Calculated properties

- MgCd2ZnO4 in P3m1: SevenNet-l3i5 (machine-learned potential) volume 14.6 Å³/atom